First-principles data

crystal  case  theory  remark  log10 of the rate constant of the reaction from the adsorbed state in s⁻¹ (250 °C)
a-SiO2 with an OH site density of 4.1 sites/nm²  reaction O-H* + Hf(MeCp)2Me(OMe) → O-Hf(MeCp)2(OMe)* + CH4 (Hf(MeCp)2Me(OMe) = methoxo(methyl)bis(methylcyclopentadienyl)hafnium) at a full inhibitor layer of (dimethylamino)trimethylsilane (bound by SiMe3(NMe2) + H* → SiC3H9* + C2H7N; 2.8 per nm²), lateral cell area 1.45 nm², under 10 Pa of gas  transition-state theory on rev-vdW-DF2//r2SCAN+rVV10  not checked against measurements; a structure isn't fully relaxed; from a constrained structure, not a true saddle; one patch of a glass that a learned potential made; the slab has a lower form; with estimated vibrations  -23.5
model native oxide of Cu: Cu2O(100), bridging OH coverage 5.6 per nm²  reaction Si(nPr)(OMe)3 → Si(nPr)(OMe)2* + OMe* (Si(nPr)(OMe)3 = trimethoxy(propyl)silane), lateral cell area 1.43 nm², under 10 Pa of gas  transition-state theory on HSE06-D3(BJ)//r2SCAN+rVV10  r2SCAN+rVV10 missed its lab check on sticking probabilities; a lower path may exist; with estimated vibrations  -1.6